r2SCAN+U predicts that Ni3ZnO4 [P6_3/mmc, hexagonal] has a mass density of 6.75 g/cm^3 and an energy above the convex hull of competing phases of 142 meV atom⁻¹.

r2SCAN+rVV10 gives GaO [Pnnm, orthorhombic] a mass density of 5.13 g/cm^3, an energy above the convex hull of competing phases of 37 meV atom⁻¹ and a cohesive energy per atom of 4.70 eV atom⁻¹.

DFT (r2SCAN) predicts that SnBaLi2 [Pmmn, orthorhombic] has a mass density of 3.94 g/cm^3, an energy above the convex hull of competing phases of -29 meV atom⁻¹, a cohesive energy per atom of 2.68 eV atom⁻¹ and a total DOS at the Fermi energy of 0.07 per eV per atom.

r2SCAN+rVV10 gives NbCuAu3As3 [Cm] a mass density of 11.32 g/cm^3, an energy above the convex hull of competing phases of 50 meV atom⁻¹, a cohesive energy per atom of 4.15 eV atom⁻¹ and a total DOS at the Fermi energy of 0.18 per eV per atom.

r2SCAN+U predicts that α-FeBiO3 has a mass density of 8.29 g/cm^3 and an energy above the convex hull of competing phases of 4 meV atom⁻¹. In the lab, FeBiO3 (R3c) shows a density of 8.4 g/cm³.

DFT (r2SCAN) gives PtSrSe2 [R-3, rhombohedral] a mass density of 7.26 g/cm^3, an energy above the convex hull of competing phases of 265 meV atom⁻¹ and a cohesive energy per atom of 4.25 eV atom⁻¹.

DFT (r2SCAN) predicts that Al3CoO6 [R3, rhombohedral] has a mass density of 4.60 g/cm^3, an energy above the convex hull of competing phases of 24 meV atom⁻¹ and a cohesive energy per atom of 6.04 eV atom⁻¹.

DFT (r2SCAN) gives Sr3LaScN4 [P4mm] a mass density of 4.75 g/cm^3, an energy above the convex hull of competing phases of 235 meV atom⁻¹ and a cohesive energy per atom of 4.58 eV atom⁻¹.

DFT (r2SCAN) predicts that SnMg4B2 [R3m, rhombohedral] has a mass density of 3.38 g/cm^3, an energy above the convex hull of competing phases of 68 meV atom⁻¹, a cohesive energy per atom of 3.33 eV atom⁻¹ and a total DOS at the Fermi energy of 0.28 per eV per atom.

DFT (r2SCAN) gives Mo3HfO6 [C2, monoclinic] a mass density of 7.79 g/cm^3, an energy above the convex hull of competing phases of 121 meV atom⁻¹, a cohesive energy per atom of 6.31 eV atom⁻¹ and a total DOS at the Fermi energy of 0.19 per eV per atom.

DFT (r2SCAN) gives LuScVFe3 [P63mc] a mass density of 7.64 g/cm^3, an energy above the convex hull of competing phases of 31 meV atom⁻¹, a cohesive energy per atom of 4.59 eV atom⁻¹ and a total DOS at the Fermi energy of 0.68 per eV per atom.

DFT (r2SCAN) predicts that SrCrTiO6 [P-1] has a mass density of 3.62 g/cm^3, an energy above the convex hull of competing phases of 97 meV atom⁻¹ and a cohesive energy per atom of 5.72 eV atom⁻¹.

DFT (r2SCAN) gives V11MnGa6N6 [P31m] a mass density of 6.60 g/cm^3, an energy above the convex hull of competing phases of 24 meV atom⁻¹, a cohesive energy per atom of 5.02 eV atom⁻¹ and a total DOS at the Fermi energy of 0.49 per eV per atom.

r2SCAN+rVV10 gives RuNbInS5 [P1, triclinic] a mass density of 4.93 g/cm^3, a cohesive energy per atom of 4.77 eV atom⁻¹ and a total DOS at the Fermi energy of 0.175 per eV per atom.

DFT (r2SCAN) gives Ba3RuO5 [P21/m] a mass density of 6.47 g/cm^3, an energy above the convex hull of competing phases of 38 meV atom⁻¹, a cohesive energy per atom of 5.32 eV atom⁻¹ and a total DOS at the Fermi energy of 0.23 per eV per atom.

DFT (r2SCAN) gives Cu2RhSc [P1, triclinic] (ISPIN = 1) a mass density of 7.93 g/cm^3, a cohesive energy per atom of 4.74 eV atom⁻¹ and a total DOS at the Fermi energy of 0.316 per eV per atom.

DFT (r2SCAN) predicts that Hf3AlN5 [Pnma, orthorhombic] has a mass density of 9.39 g/cm^3, an energy above the convex hull of competing phases of 39 meV atom⁻¹ and a cohesive energy per atom of 6.96 eV atom⁻¹.

DFT (PBEsol) predicts that Au2Ni3La [P6/mmm, hexagonal] has a mass density of 11.91 g/cm^3, an energy above the convex hull of competing phases of 53 meV atom⁻¹ and a total DOS at the Fermi energy of 0.75 per eV per atom.

DFT (r2SCAN) gives Fe4CoB3 [I4/mcm] a mass density of 7.35 g/cm^3, an energy above the convex hull of competing phases of 41 meV atom⁻¹, a cohesive energy per atom of 5.46 eV atom⁻¹ and a total DOS at the Fermi energy of 0.66 per eV per atom.

DFT (r2SCAN) predicts that AlMn2Li [Fm-3m, cubic] has a mass density of 4.09 g/cm^3, an energy above the convex hull of competing phases of 47 meV atom⁻¹, a cohesive energy per atom of 3.03 eV atom⁻¹ and a total DOS at the Fermi energy of 0.29 per eV per atom.

r2SCAN+U+rVV10 predicts that InCoTeO5 [P-1, triclinic] has a mass density of 6.55 g/cm^3 and an energy above the convex hull of competing phases of 100 meV atom⁻¹.

r2SCAN+rVV10 gives Rh3BiS6 [P2_1/c, monoclinic] a mass density of 6.46 g/cm^3, an energy above the convex hull of competing phases of 38 meV atom⁻¹ and a cohesive energy per atom of 4.41 eV atom⁻¹.

DFT (r2SCAN) gives Cu2Fe2Mg2BaP4 [I4mm, tetragonal] a mass density of 4.92 g/cm^3, a cohesive energy per atom of 3.89 eV atom⁻¹ and a total DOS at the Fermi energy of 0.335 per eV per atom.

r2SCAN+U predicts that ScNiO2 [R-3m, rhombohedral] has a mass density of 4.40 g/cm^3 and an energy above the convex hull of competing phases of 298 meV atom⁻¹.

DFT (r2SCAN) gives Ir2TiO6 [P2_1/c, monoclinic] a mass density of 9.24 g/cm^3, an energy above the convex hull of competing phases of 14 meV atom⁻¹, a cohesive energy per atom of 5.73 eV atom⁻¹ and a total DOS at the Fermi energy of 0.34 per eV per atom.

r2SCAN+rVV10 predicts that Cu2NiGeP4 [P2_1, monoclinic] has a mass density of 5.12 g/cm^3, an energy above the convex hull of competing phases of 61 meV atom⁻¹, a cohesive energy per atom of 4.11 eV atom⁻¹ and a total DOS at the Fermi energy of 0.18 per eV per atom.

r2SCAN+rVV10 gives NbBi3O5 [Pc, monoclinic] a mass density of 8.85 g/cm^3, an energy above the convex hull of competing phases of 95 meV atom⁻¹, a cohesive energy per atom of 4.91 eV atom⁻¹ and a total DOS at the Fermi energy of 0.12 per eV per atom.

DFT (r2SCAN) predicts that LaMg2ScO5 [P21/c] has a mass density of 4.94 g/cm^3 and a cohesive energy per atom of 6.18 eV atom⁻¹.

DFT (r2SCAN) gives Ba2Sc2Se5 [P-1] a mass density of 4.82 g/cm^3, an energy above the convex hull of competing phases of 30 meV atom⁻¹ and a cohesive energy per atom of 4.91 eV atom⁻¹.

r2SCAN+rVV10 gives SeO2 [Ama2] a mass density of 4.42 g/cm^3 and a cohesive energy per atom of 3.55 eV atom⁻¹. When SeO2 (downeyite, P42/mbc) is measured, the density is 4.161 g/cm³ (X-ray).

DFT (r2SCAN) predicts that MnVLu2C3 [Cm, monoclinic] has a mass density of 8.94 g/cm^3, an energy above the convex hull of competing phases of 1 meV atom⁻¹, a cohesive energy per atom of 6.13 eV atom⁻¹ and a total DOS at the Fermi energy of 0.32 per eV per atom.

r2SCAN+rVV10 gives Hf2PNS [R-3m, rhombohedral] a mass density of 8.24 g/cm^3, an energy above the convex hull of competing phases of 60 meV atom⁻¹, a cohesive energy per atom of 6.66 eV atom⁻¹ and a total DOS at the Fermi energy of 0.03 per eV per atom.